Computed values

r²SCAN+rVV10 predicts that Co(CO)3(NO) adsorbed on bare NiAl(110) (coverage 1.08 per nm², intact) has a closest bonding distance of adsorbate Co to surface Al of 2.56 angstrom, a closest bonding distance of adsorbate N to surface Al of 1.90 angstrom, a closest bonding distance of adsorbate C to surface Ni of 1.89 angstrom, a closest bonding distance of adsorbate N to surface Ni of 1.87 angstrom, a closest bonding distance of adsorbate O to surface Al of 1.81 angstrom and a largest N-O bond length change, adsorbed minus free molecule of 0.258 angstrom.